GGA-PBEsol predicts that the (10-10) surface of Hf$_2$AlC MAX phase (5.6 Å film) has a surface energy γ of 2.5 J/m2. r²SCAN predicts that the (11-20) surface of BaCaAs$_2$ in P-6m2, #187 (14.2 Å film) has a surface energy γ of 0.8 J/m2. r²SCAN predicts that the (001) surface of Fe2Pt in I41/amd (11.3 Å film) has a surface energy γ of 2.0 J/m2. r²SCAN+SOC predicts that the (11-20) surface of Nb2WCN2 in P-6m2 (4.4 Å film) (remark: doubtful: it includes the strain energy of another functional's geometry) has a surface energy γ of 3.0 J/m2. PET-OMat-S (machine-learned potential) predicts that the (100) surface of Hf4GeSi in I422 (6.5 Å film) has a surface energy γ of 2.3 J/m2. r²SCAN predicts that the (11-20) surface of Mo$_4$GaGeC$_2$ in P-6m2, #187 (4.6 Å film) has a surface energy γ of 2.1 J/m2. HSEsol gives the (100) surface of SrIrSi in P4/nmm, #129 (6.1 Å film) (remark: doubtful: it includes the strain energy of another functional's geometry) a surface energy γ of 1.3 J/m2. PET-MAD-S 1.6 (machine-learned potential) gives the (010) surface of La$_2$AlSi in P2$_1$/m, #11 (12.2 Å film) a surface energy γ of 1.1 J/m2. r²SCAN+D3(BJ)-ATM gives the (100) surface of Ti4NbGa3 in I4/mcm (10.1 Å film) (remark: doubtful: it includes the strain energy of another functional's geometry) a surface energy γ of 2.4 J/m2. DFT-LDA predicts that the (100) surface of K$_2$TlVSe$_4$ in I-42m, #121 (7.8 Å film) (remark: doubtful: it includes the strain energy of another functional's geometry) has a surface energy γ of 0.3 J/m2. GGA-PBEsol predicts that the (110) surface of ScIrBi in F-43m, #216 (6.8 Å film) has a surface energy γ of 1.2 J/m2. GGA-PBEsol predicts that the (110) surface of Hf$_4$ZrC$_5$ in I4/mmm, #139 (4.6 Å film) has a surface energy γ of 2.0 J/m2. r²SCAN gives the (001) surface of CaCoF4 in I41/a (10.9 Å film) a surface energy γ of 0.7 J/m2. r²SCAN gives the (010) surface of Mg$_5$Rh$_6$Bi in Cmmm, #65 (6.6 Å film) a surface energy γ of 1.8 J/m2. WC predicts that the (110) surface of chalcopyrite CuBSe$_2$ in I-42d, #122 (3.7 Å film) (remark: doubtful: it includes the strain energy of another functional's geometry) has a surface energy γ of 0.3 J/m2. HISS predicts that the (110) surface of Nb$_2$Te$_3$ in P2$_1$/m, #11 (9.5 Å film) (remark: doubtful: it includes the strain energy of another functional's geometry) has a surface energy γ of 0.8 J/m2. r²SCAN+SOC predicts that the (111) surface of Rb2NbCl6 in Fm-3m (5.7 Å film) (remark: doubtful: it includes the strain energy of another functional's geometry) has a surface energy γ of 0.1 J/m2. r²SCAN+D3(BJ)-ATM predicts that the (110) surface of Cu$_8$Al in I4/mmm, #139 (10.8 Å film) has a surface energy γ of 2.0 J/m2. DFT-LDA predicts that the (001) surface of RhPt$_2$ in I4$_1$/amd, #141 (17.4 Å film) (remark: doubtful: it includes the strain energy of another functional's geometry) has a surface energy γ of 2.8 J/m2. GGA-PBEsol gives the (001) surface of TiNi$_4$P$_2$ in P4$_2$/mnm, #136 (3.5 Å film) a surface energy γ of 2.1 J/m2. r²SCAN+rVV10 predicts that the (001) surface of BaAu$_2$SiSe$_4$ in I222, #23 (8.2 Å film) (remark: doubtful: it includes the strain energy of another functional's geometry) has a surface energy γ of 0.4 J/m2. r²SCAN predicts that the (001) surface of LaPt$_2$Ge in Cmcm, #63 (12.5 Å film) has a surface energy γ of 1.1 J/m2. r²SCAN gives the (101) surface of VMoRu in P4/nmm, #129 (11.5 Å film) a surface energy γ of 3.2 J/m2. r²SCAN predicts that the (11-20) surface of MgCd$_2$SSe$_2$ in P3m1, #156 (9.7 Å film) (remark: doubtful: it includes the strain energy of another functional's geometry) has a surface energy γ of 0.7 J/m2.